Computed values

At the r²SCAN level, Ti3Ir2Ga [#123] shows a computed E_gap with SO coupling of 0.00 eV. At the r²SCAN level, Ag3(AsF6)Cl2 [#12] shows a conduction-band density-of-states effective mass of 0.52 m0, a 300 K effective density of conduction-band states NC of 9.3e+18 per cm³, a spacing of the two lowest CBs of 2.32 eV, a mh* of 1.6 m0, a hole density-of-states effective mass of 2.1 m0 and an effective DOS Nv (T = 300 K) of 7.7e+19 per cm³. According to r²SCAN, Ru3GaAl2 [Cmmm] has an elastic stiffness C44 of 136 GPa, an elastic stiffness C55 of 135 GPa and an elastic stiffness C66 of 87.8 GPa. At the r2SCAN+U level, SCGO (SrGa3Cr9O19) shows a computed bandgap energy of 2.31 eV.